tetragonal ordered Si0.125Ge0.875 (P-4m2, No. 115), under 4 GPa; DFT-r2SCAN; cell volume per atom: 21.4 Å^3/atom
tetragonal copper cadmium gallium selenide (CuCd2GaSe4) (I-4, No. 82), in the CuCd2GaS4 lattice; DFT-HSE06; mean NN distance: 2.373 Å; ⟨dNN⟩ (Se site, 4-fold coordination): 2.431 Å
tetragonal intermetallic SrRh2Sn2 (I4/mmm, No. 139); DFT-PBEsol; room-temperature resistivity: 19.1 μΩ·cm
cubic calcium metasilicate perovskite; AK13; average electronic part of the relative permittivity: 3.481; direction-averaged n(0): 1.866; refractive index difference ne − no: 0.000; vs measured: CaSiO3 (wollastonite, P-1): refractive index = 1.632 (at 589 nm, single listed value), size of the birefringence = 0.014 (at 589 nm, gamma minus alpha)
Ca2GeSiN4 (I-4); DFT-PBEsol; bulk elastic modulus: 131 GPa
monoclinic AlO7ScSi2 (C2, No. 5); DFT-HSE06; computed band gap: 6.61 eV
trigonal indium gallium arsenide (InGa5As6) (P31m, No. 157); GFN1-xTB (tight binding); cell volume per atom: 24.1 Å^3/atom
orthorhombic GeSSeSn (Pmmn, No. 59); BEEF-vdW (remark: doubtful: it relaxed to a cell whose proportions differ from the given one's by over 8%); cell volume per atom: 26.3 Å^3/atom
cubic intermetallic MgCuPtAl (F-43m, No. 216); DFT-r2SCAN; room-temperature resistivity: 6.5 μΩ·cm
hexagonal titanium ruthenium aluminum carbide (Ti4RuAlC2) (P-6m2, No. 187); HSE12s; cell volume per atom: 13.0 Å^3/atom
monoclinic potassium lutetium niobium oxide (KLu2NbO6) (C2/m, No. 12); DFT-r2SCAN; average distance from the Lu site to the atoms in its nearest-neighbour shell: 2.336 Å
HfTiB4 (P6/mmm), 2 + 2 superlattice; DFT-HSE06 (remark: doubtful: the average over energy may be far from the value at the Fermi level itself, and can even change the other way); electronic density of states near the Fermi level (within about 0.4 eV): 0.093 states/eV per atom
orthorhombic molybdenum aluminum silicide (MoAlSi) (Fdd2, No. 43); DFT-r2SCAN; EPC constant λ: 0.350; electronic mean free path ℓ at room temperature: 5.141 nm
Zr3P4 (I-43d); DFT-HSE06; electronic density of states near the Fermi level (within about 0.4 eV): 0.132 states/eV per atom
tetragonal intermetallic SrMgTaPt2 (I-4m2, No. 119); r2SCAN+SOC; formation energy per atom: -0.63 eV per atom
hexagonal tantalum niobium nitride (Ta5NbN6) (P-62m, No. 189); DFT-PBEsol; speed of sound (longitudinal, polycrystalline): 6.784 km/s; transverse elastic wave velocity in the polycrystal: 3.963 km/s; θD from the mean sound velocity: 598.7 K
Ga8PAs3Sb4 (R3m); PET-MAD-S 1.6 (machine-learned potential); formation energy per atom: -0.31 eV per atom
hexagonal lutetium niobium nitride (LuNbN2) (P63/mmc, No. 194); rev-vdW-DF2 (remark: doubtful: it includes the strain energy of another functional's geometry); formation energy per atom: -1.81 eV per atom
monoclinic HfPtRuSb2Ti (Cc, No. 9); DFT-HSE06; computed minimum direct band gap: 1.696 eV
monoclinic gallium niobate (C2/m, No. 12); r2SCAN+D3(BJ)-ATM; computed band gap: 4.05 eV
monoclinic BiIn2SbSe4 (P2/m, No. 10), +1.6% biaxial (001) strain at constant perpendicular cell length; HSEsol; computed band gap: 0.00 eV
monoclinic Se2Te (C2/m, No. 12), +2% axial strain in the [001] direction; optPBE-vdW; strain-induced change in total energy: 1.422 meV atom⁻¹; σ_uniaxial (tensile > 0): 0.808 GPa
orthorhombic cobalt aluminum indium germanide (Co4AlIn2Ge) (Pmmm, No. 47); PBEsol+DMFT; max. long-lived d moment (PM state): 0.401 μ_B; maximum short-time (τ = 0) d-shell moment: 1.398 μ_B; quasiparticle mass renormalization: 1.735
monoclinic hafnium vanadium sulfide (HfVS4) (P2/m, No. 10); BEEF-vdW (remark: doubtful: it relaxed to a cell whose proportions differ from the given one's by over 8%); net magnetization: 0.17 μ_B/atom
GeSi3 (R-3), +1% uniaxial strain along [0001]; GFN1-xTB (tight binding); cell volume per atom: 20.9 Å^3/atom
Sr2AsI (R-3m), +3% uniaxial strain along [1-100]; optB88-vdW; computed minimum direct band gap: 1.610 eV
monoclinic Ge2InO7Y (C2, No. 5), (001)-plane biaxial strain: -2%; r2SCAN+rVV10+SOC; strain-induced change in total energy: 6.236 meV atom⁻¹; direction-averaged in-plane stress σip (positive for tension): -3.807 GPa
tetragonal hafnium ruthenium arsenide (HfRu2As2) (I4/mmm, No. 139); DFT (LDA) (remark: without LO-TO splitting); highest-frequency Γ mode without LO–TO splitting: 356 cm-1
hexagonal AsBGaN (P-6m2, No. 187), under 1.5 GPa; rev-vdW-DF2; cell volume per atom: 15.4 Å^3/atom
LaLu2Zn (P4mm); DFT-HSE06; second-order elastic constant C13: 31.22 GPa; second-order elastic constant C33: 63.99 GPa; second-order elastic constant C44: 33.59 GPa; polycrystalline Poisson's ratio ν (Hill average): 0.240; speed of sound (longitudinal, polycrystalline): 3.144 km/s; transverse elastic wave velocity in the polycrystal: 1.839 km/s
Lu3FeSb (P4/mmm), on the lattice of La3FeSb; DFT-PBEsol (remark: without LO-TO splitting); highest-frequency Γ mode without LO–TO splitting: 158 cm-1
cubic ruthenium hafnium silicide (Ru4Hf3Si) (Im-3m, No. 229); PET-OMAD-S (machine-learned potential); transverse elastic wave velocity in the polycrystal: 3.017 km/s; θD from the mean sound velocity: 401.6 K